Simulation summary

Q: What does r2SCAN meta-GGA give for tetragonal Cs1 K2 Nb1 O4 [I-42m]?
A: The O 2p electron count per atom (filled states) is 5.0 and the VBM-referenced center of mass of the occupied O 2p partial DOS is -0.95 eV.

Q: What does r2SCAN+U give for rhombohedral F6 Ga1 V1 [R-3]?
A: The F 2p electron count per atom (filled states) is 5.6 and the VBM-referenced center of mass of the occupied F 2p partial DOS is -4.63 eV.

Task: estimate the r2SCAN meta-GGA result for Fe3Ir [Pmmn].
Answer: Fe 3d electron count per atom (filled states) 6.6, centroid of the occupied Fe 3d PDOS (E_F = 0) -3.03 eV, Ir 5d electron count per atom (filled states) 8.1 and centroid of the occupied Ir 5d PDOS (E_F = 0) -3.56 eV

Q: What does r2SCAN meta-GGA give for tetragonal Bi1 Ga1 Nb2 Rh2 [I-42d]?
A: The Nb 4d electron count per atom (filled states) is 4.1, the VBM-referenced center of mass of the occupied Nb 4d partial DOS is -2.04 eV, the Rh 4d electron count per atom (filled states) is 8.2, the VBM-referenced center of mass of the occupied Rh 4d partial DOS is -2.98 eV, the Ga 4s electron count per atom (filled states) is 1.2 and the VBM-referenced center of mass of the occupied Ga 4s partial DOS is -6.33 eV.

Task: estimate the r2SCAN+rVV10 result for C4H13Na5O16P2 [C2/c].
Answer: H 1s electron count per atom (filled states) 0.5, VBM-referenced center of mass of the occupied H 1s partial DOS -5.75 eV, C 2p electron count per atom (filled states) 2.2, VBM-referenced center of mass of the occupied C 2p partial DOS -5.06 eV, P 3p electron count per atom (filled states) 1.1 and VBM-referenced center of mass of the occupied P 3p partial DOS -4.58 eV

Task: estimate the r2SCAN meta-GGA result for orthorhombic B2 Ba4 N4 O1 [Cmce].
Answer: N 2p electron count per atom (filled states) 4.4 and VBM-referenced center of mass of the occupied N 2p partial DOS -1.91 eV

Q: What does r2SCAN+rVV10 give for (ClO2)NbF6 [Pmmn]?
A: The F 2p electron count per atom (filled states) is 5.5 and the VBM-referenced center of mass of the occupied F 2p partial DOS is -1.38 eV.

Task: estimate the r2SCAN meta-GGA result for tetragonal Cr4 Pd1 V5 [P4/mmm].
Answer: V 3d electron count per atom (filled states) 3.9, centroid of the occupied V 3d PDOS (E_F = 0) -1.68 eV, Cr 3d electron count per atom (filled states) 5.2, centroid of the occupied Cr 3d PDOS (E_F = 0) -1.71 eV, Pd 4d electron count per atom (filled states) 9.2 and centroid of the occupied Pd 4d PDOS (E_F = 0) -4.08 eV

Q: What does r2SCAN+rVV10 give for monoclinic Cs1 K1 Mo1 Se4 [P2₁/m]?
A: The Cs 5p electron count per atom (filled states) is 6.0, the VBM-referenced center of mass of the occupied Cs 5p partial DOS is -7.83 eV, the K 3p electron count per atom (filled states) is 6.0, the VBM-referenced center of mass of the occupied K 3p partial DOS is -13.28 eV, the Mo 4d electron count per atom (filled states) is 5.0 and the Se 4p electron count per atom (filled states) is 4.6.

Q: What does r2SCAN+rVV10 give for C11H15N3O6S [P21]?
A: The C 2p electron count per atom (filled states) is 2.6, the VBM-referenced center of mass of the occupied C 2p partial DOS is -5.69 eV, the H 1s electron count per atom (filled states) is 0.6, the VBM-referenced center of mass of the occupied H 1s partial DOS is -5.91 eV, the O 2p electron count per atom (filled states) is 4.7 and the VBM-referenced center of mass of the occupied O 2p partial DOS is -3.51 eV.

Task: estimate the r2SCAN meta-GGA result for orthorhombic Ge2 Hf3 Pd4 Si2 [Immm].
Answer: Hf 5d electron count per atom (filled states) 3.0, centroid of the occupied Hf 5d PDOS (E_F = 0) -2.95 eV, Pd 4d electron count per atom (filled states) 9.2, centroid of the occupied Pd 4d PDOS (E_F = 0) -4.44 eV, Ge 4s electron count per atom (filled states) 1.3 and centroid of the occupied Ge 4s PDOS (E_F = 0) -9.75 eV

Q: What does r2SCAN+rVV10 give for rhombohedral P2 S6 Si1 [R3]?
A: The Si 3p electron count per atom (filled states) is 2.2, the P 3p electron count per atom (filled states) is 2.9, the S 3p electron count per atom (filled states) is 4.4 and the VBM-referenced center of mass of the occupied S 3p partial DOS is -2.68 eV.

Q: What does r2SCAN meta-GGA give for monoclinic Ag4 Au3 Mn1 [C2/m]?
A: The Mn 3d electron count per atom (filled states) is 5.4, the centroid of the occupied Mn 3d PDOS (E_F = 0) is -3.77 eV, the Ag 4d electron count per atom (filled states) is 9.9, the centroid of the occupied Ag 4d PDOS (E_F = 0) is -4.83 eV, the Au 5d electron count per atom (filled states) is 9.8 and the centroid of the occupied Au 5d PDOS (E_F = 0) is -4.46 eV.

Q: What does r2SCAN meta-GGA give for monoclinic La3 Sn1 Zn1 [C2/m]?
A: The Sn 5s electron count per atom (filled states) is 1.3, the centroid of the occupied Sn 5s PDOS (E_F = 0) is -7.04 eV, the Sn 5p electron count per atom (filled states) is 2.8 and the centroid of the occupied Sn 5p PDOS (E_F = 0) is -1.76 eV.

Task: estimate the r2SCAN meta-GGA result for rhombohedral Au1 Mg2 Pd4 Te1 [R-3m].
Answer: Te 5p electron count per atom (filled states) 4.3 and centroid of the occupied Te 5p PDOS (E_F = 0) -5.00 eV

Task: estimate the r2SCAN+U result for trigonal Ba3 La1 O9 Pu2 [P3m1].
Answer: Pu 6d electron count per atom (filled states) 1.5, VBM-referenced center of mass of the occupied Pu 6d partial DOS -3.65 eV, Pu 5f electron count per atom (filled states) 4.7, VBM-referenced center of mass of the occupied Pu 5f partial DOS -1.66 eV, O 2p electron count per atom (filled states) 4.8 and VBM-referenced center of mass of the occupied O 2p partial DOS -2.67 eV

Task: estimate the r2SCAN meta-GGA result for monoclinic B1 C2 Cs1 F8 [P2₁/m].
Answer: F 2p electron count per atom (filled states) 5.4 and VBM-referenced center of mass of the occupied F 2p partial DOS -4.28 eV

Q: What does r2SCAN meta-GGA give for cubic Ga16 Hf6 Rh7 [Fm-3m]?
A: The Ga 4p electron count per atom (filled states) is 2.2 and the centroid of the occupied Ga 4p PDOS (E_F = 0) is -3.78 eV.

Q: What does r2SCAN meta-GGA give for BeInF3 [Pnma]?
A: The In 5s electron count per atom (filled states) is 1.7, the VBM-referenced center of mass of the occupied In 5s partial DOS is -1.69 eV, the In 5p electron count per atom (filled states) is 0.5, the VBM-referenced center of mass of the occupied In 5p partial DOS is -4.20 eV, the F 2p electron count per atom (filled states) is 5.6 and the VBM-referenced center of mass of the occupied F 2p partial DOS is -4.64 eV.

Task: estimate the r2SCAN meta-GGA result for monoclinic Bi1 Hf2 Ir2 Sb1 [Pm].
Answer: Bi 6p electron count per atom (filled states) 3.5, VBM-referenced center of mass of the occupied Bi 6p partial DOS -3.68 eV, Sb 5s electron count per atom (filled states) 1.5, VBM-referenced center of mass of the occupied Sb 5s partial DOS -10.31 eV, Sb 5p electron count per atom (filled states) 3.5 and VBM-referenced center of mass of the occupied Sb 5p partial DOS -3.87 eV

Task: estimate the r2SCAN meta-GGA result for tetragonal Ag4 Au1 La5 [P4/mmm].
Answer: La 5d electron count per atom (filled states) 2.2, centroid of the occupied La 5d PDOS (E_F = 0) -1.85 eV, La 4f electron count per atom (filled states) 0.2, centroid of the occupied La 4f PDOS (E_F = 0) -1.62 eV, Ag 4d electron count per atom (filled states) 9.7 and centroid of the occupied Ag 4d PDOS (E_F = 0) -5.04 eV

Q: What does r2SCAN meta-GGA give for tetragonal In2 Mg1 Y1 [P4/mmm]?
A: The Y 4d electron count per atom (filled states) is 2.5, the centroid of the occupied Y 4d PDOS (E_F = 0) is -1.81 eV, the In 5s electron count per atom (filled states) is 1.2, the centroid of the occupied In 5s PDOS (E_F = 0) is -5.63 eV, the In 5p electron count per atom (filled states) is 2.4 and the centroid of the occupied In 5p PDOS (E_F = 0) is -2.46 eV.

Q: What does r2SCAN+rVV10 give for C12H8CaN2O6 [P21/c]?
A: The C 2p electron count per atom (filled states) is 2.7, the VBM-referenced center of mass of the occupied C 2p partial DOS is -5.24 eV, the O 2p electron count per atom (filled states) is 4.7, the VBM-referenced center of mass of the occupied O 2p partial DOS is -2.68 eV, the N 2p electron count per atom (filled states) is 2.5 and the VBM-referenced center of mass of the occupied N 2p partial DOS is -7.15 eV.

Q: What does r2SCAN+U give for monoclinic Ce1 Na2 O4 Y1 [P2/m]?
A: The Ce 5d electron count per atom (filled states) is 1.3, the VBM-referenced center of mass of the occupied Ce 5d partial DOS is -4.86 eV, the Ce 4f electron count per atom (filled states) is 1.2, the VBM-referenced center of mass of the occupied Ce 4f partial DOS is -0.50 eV, the Y 4d electron count per atom (filled states) is 1.2 and the VBM-referenced center of mass of the occupied Y 4d partial DOS is -4.76 eV.

Task: estimate the r2SCAN+rVV10 result for triclinic C₈H₁₈BBr₂NO₂ [P-1].
Answer: C 2p electron count per atom (filled states) 3.0, VBM-referenced center of mass of the occupied C 2p partial DOS -4.41 eV, H 1s electron count per atom (filled states) 0.7, VBM-referenced center of mass of the occupied H 1s partial DOS -4.70 eV, B 2p electron count per atom (filled states) 1.6 and VBM-referenced center of mass of the occupied B 2p partial DOS -3.98 eV

Task: estimate the r2SCAN meta-GGA result for LaAu7Zn5 [Imm2].
Answer: La 5d electron count per atom (filled states) 2.5, centroid of the occupied La 5d PDOS (E_F = 0) -3.24 eV, La 4f electron count per atom (filled states) 0.2, centroid of the occupied La 4f PDOS (E_F = 0) -2.61 eV, Au 5d electron count per atom (filled states) 9.7 and centroid of the occupied Au 5d PDOS (E_F = 0) -4.80 eV

Q: What does r2SCAN meta-GGA give for cubic Ba3 O6 W1 [Fm-3m]?
A: The Ba 5p electron count per atom (filled states) is 5.9, the VBM-referenced center of mass of the occupied Ba 5p partial DOS is -11.20 eV, the W 5d electron count per atom (filled states) is 3.0, the VBM-referenced center of mass of the occupied W 5d partial DOS is -3.76 eV, the O 2p electron count per atom (filled states) is 5.2 and the VBM-referenced center of mass of the occupied O 2p partial DOS is -1.67 eV.

Q: What does r2SCAN meta-GGA give for La2RhSn3 [Cm]?
A: The La 5d electron count per atom (filled states) is 2.2, the centroid of the occupied La 5d PDOS (E_F = 0) is -2.02 eV, the La 4f electron count per atom (filled states) is 0.2, the centroid of the occupied La 4f PDOS (E_F = 0) is -1.45 eV, the Rh 4d electron count per atom (filled states) is 8.4 and the centroid of the occupied Rh 4d PDOS (E_F = 0) is -2.25 eV.

Task: estimate the r2SCAN meta-GGA result for orthorhombic Co2 K2 Pd1 Se4 [Fmmm].
Answer: Se 4p electron count per atom (filled states) 4.7 and VBM-referenced center of mass of the occupied Se 4p partial DOS -3.45 eV

Task: estimate the r2SCAN meta-GGA result for BaCu5In2 [Immm].
Answer: In 5p electron count per atom (filled states) 2.6 and centroid of the occupied In 5p PDOS (E_F = 0) -2.44 eV

Task: estimate the r2SCAN meta-GGA result for tetragonal Cu2 Ga1 S4 Zn1 [I-42m].
Answer: Cu 3d electron count per atom (filled states) 9.6, centroid of the occupied Cu 3d PDOS (E_F = 0) -2.03 eV, Zn 3d electron count per atom (filled states) 10, centroid of the occupied Zn 3d PDOS (E_F = 0) -6.81 eV, Ga 4s electron count per atom (filled states) 1.0 and centroid of the occupied Ga 4s PDOS (E_F = 0) -8.36 eV

Task: estimate the r2SCAN+U+rVV10 result for ScVO2Cl2 [Pmm2].
Answer: Sc 3d electron count per atom (filled states) 1.2, VBM-referenced center of mass of the occupied Sc 3d partial DOS -4.00 eV, V 3d electron count per atom (filled states) 3.1, VBM-referenced center of mass of the occupied V 3d partial DOS -2.28 eV, O 2p electron count per atom (filled states) 5.0 and VBM-referenced center of mass of the occupied O 2p partial DOS -4.03 eV